Simulation summary

At the r2SCAN level, spinel HgCr2S4 (at 600 K) shows a phonon frequency below which 50% of the heat is carried of 91 cm⁻¹ and a phonon frequency below which 90% of the heat is carried of 197 cm⁻¹. At the r2SCAN level, monoclinic Al2O3 (C2/m) (at 300 K) shows a phonon frequency below which 50% of the heat is carried of 117 cm⁻¹ and a phonon frequency below which 90% of the heat is carried of 214 cm⁻¹. At the r2SCAN level, orthorhombic BaCaSi (Pnma) (at 600 K) shows a phonon frequency below which 50% of the heat is carried of 34 cm⁻¹ and a phonon frequency below which 90% of the heat is carried of 146 cm⁻¹. At the r2SCAN level, monoclinic Lu15ScO24 (C2) (at 600 K) shows a phonon frequency below which 50% of the heat is carried of 49 cm⁻¹ and a phonon frequency below which 90% of the heat is carried of 95 cm⁻¹. At the r²SCAN+U level, Ba2MnO3F (P4/nmm) (at 300 K) shows a phonon frequency below which 50% of the heat is carried of 61 cm⁻¹ and a phonon frequency below which 90% of the heat is carried of 254 cm⁻¹. At the r2SCAN level, monoclinic CaZnGe2O6 (C2/c) (at 300 K) shows a phonon frequency below which 50% of the heat is carried of 57 cm⁻¹ and a phonon frequency below which 90% of the heat is carried of 172 cm⁻¹. According to r²SCAN+rVV10, tetragonal ordered Sr0.2Ca0.8Te (I4/mmm) (at 600 K) has a phonon frequency below which 50% of the heat is carried of 44 cm⁻¹ and a phonon frequency below which 90% of the heat is carried of 91 cm⁻¹. At the r²SCAN+U level, InGaCrF6 (C2) (at 300 K) shows a phonon frequency below which 50% of the heat is carried of 39 cm⁻¹ and a phonon frequency below which 90% of the heat is carried of 261 cm⁻¹.